Computed values

* Hf2AuNi [Amm2]: HSE12s DOS within ~0.2 eV of EF 0.607 states/eV per atom, average Fermi velocity 3.527 10⁵ m/s
* GeMn2 [No. 194], +1% biaxial strain in the (0001) plane, other dimensions held: DFT (r2SCAN) DOS within ~0.2 eV of EF 0.555 states/eV per atom, DOS spin polarization near EF -32.16 %, maximum spin magnetic moment on a single atom 3.511 Bohr magnetons, E(ε) − E(0) 2.249 meV per atom, average in-plane normal stress (+ tensile, − compressive) 2.586 GPa
* L12 MnNi3, -2% uniaxial strain along [001]: DFT (PBEsol) DOS within ~0.2 eV of EF 1.144 states/eV per atom, average Fermi velocity 2.367 10⁵ m/s, DOS spin polarization near EF 14.39 %, maximum spin magnetic moment on a single atom 3.034 Bohr magnetons, E(ε) − E(0) 2.353 meV per atom, longitudinal stress in uniaxial tension (+) or compression (−) -3.409 GPa; vs measured: unstrained MnNi3 (Pm-3m): ordered moment 3.15 μB (for Mn, atomically ordered alloy, approximate value)
* BaCa4Cd [No. 123], +1.5% biaxial strain in the (001) plane: DFT (r2SCAN) DOS within ~0.2 eV of EF 0.999 states/eV per atom, E(ε) − E(0) 1.395 meV per atom, average in-plane normal stress (+ tensile, − compressive) 0.361 GPa
* AgPdSc2 [No. 123]: WC DOS within ~0.2 eV of EF 0.855 states/eV per atom, average Fermi velocity 4.477 10⁵ m/s
* alpha-W2C [P-3m1]: hybrid DFT (HSE06) DOS within ~0.2 eV of EF 0.393 states/eV per atom, average Fermi velocity 7.976 10⁵ m/s
* NbRhCu4 [F-43m], at 9 GPa: DFT-LDA DOS within ~0.2 eV of EF 0.303 states/eV per atom
* FeNbPt2 [No. 123]: r²SCAN+SOC DOS within ~0.2 eV of EF 0.859 states/eV per atom, maximum spin magnetic moment on a single atom 2.550 Bohr magnetons, largest absolute orbital contribution to an atom's magnetic moment 0.060 Bohr magnetons